Computed values

r2SCAN meta-GGA gives O vacancy with added H near the amorphous SiO2/amorphous InGaZnO4 interface (model 2) (0.5 angstroms inside the SiO2 (amorphous) from interface 2) (remark: one site in one model; includes a wider rearrangement of the stack; the passivant doesn't stay bonded at the defect; binding against interstitial H probably comes from the glass's unlike sites, not an attraction; its depth differs with its charge; not checked against measurements) a binding energy (positive if bound) relative to interstitial H 5.0 Å into the amorphous SiO2, Fermi level at mid-gap of amorphous InGaZnO4 of 0.69 eV.